[r2SCAN] orthorhombic ScZr5ZnSb [Immm, #71]: net magnetization = 0.00 Bohr magnetons per atom
[r2SCAN+U] triclinic AuGe7V16O48 [P-1, #2] (remark: the magnetic order is undecided): largest site-resolved magnetic moment = 0.84 μB, saturation magnetization = 0.14 T, E(lowest non-FM order) − E(FM) = 0.0 meV per magnetic atom
[r2SCAN+rVV10] hexagonal Ba2SrAgAsTe2(10-12) [P6_3/mmc, #194]: γ_surf = 0.76 J m⁻²
[r2SCAN] ZnMoN2 [P63/mmc]: compression modulus = 276 GPa